Computed values

compound  space group  case  theory  remark  result
orthorhombic CuSbS₂  Pnma  -  the study of doping limits (r²SCAN+rVV10, against HSE06's band edges)  -  n-type doping limit below the conduction band minimum 0.766 eV; p-type doping limit above the VBM 0.34 eV
Nb3Se3S  P63/m  -  DFT (r2SCAN)  -  elastic shear modulus 51 GPa; elastic modulus 128 GPa
rhombohedral HgZnSeS  R3m  -  hybrid DFT (HSE06)  -  computed Eg^dir 1.17 eV; ρ 6.39 g/cc; energy relative to the most stable decomposition products 69 meV/atom
monoclinic Bi₆O₅F₈  P2₁/c  -  DFT (r2SCAN)  -  elastic shear modulus 31 GPa; elastic modulus 81 GPa
quadruple perovskite TmCu₃Mn₄O₁₂  Im3̄  -  DFT (r2SCAN)  -  compression modulus 234 GPa
cubic V₃Co  Fm3̄m  -  DFT (r2SCAN)  -  ρ 7.09 g/cc; energy relative to the most stable decomposition products 93 meV/atom; energy of cohesion 4.75 eV/atom; Fermi-level density of states 0.73 per eV per atom
Sr3W2O9  C2/c  interstitial Br  r²SCAN, against HSE06's band edges  -  EC − ED 2.42 eV; acceptor ionization energy ΔEA from the valence band edge 1.87 eV; distance of the deepest charge transition level from the closer band edge 1.87 eV
triclinic FeVMoO₇  P1̄  -  r²SCANh  -  formation energy per atom -2.15 eV/atom
TiGe64  P-43m  -  DFT (r2SCAN)  -  formation energy per atom 0.03 eV/atom
1T-NiTe₂  -  orbitals: Ni Te  r²SCAN+rVV10  -  relative contribution of nickel s orbitals to the Fermi-level density of states of an unsupported layer 1 %; Ni d contribution to the monolayer DOS at the Fermi level 30 %; relative contribution of tellurium s orbitals to the Fermi-level density of states of an unsupported layer 1 %; relative Te p orbital weight at the Fermi energy of a free-standing single layer 65 %
monoclinic Ag₂MgGeO₄  Pc  (101) facet  DFT (r2SCAN)  may be polar  E_surf 0.91 J m⁻²
AgAlTe2  P-4m2  -  DFT (r2SCAN)  -  total magnetic moment per atom 0.00 μB per atom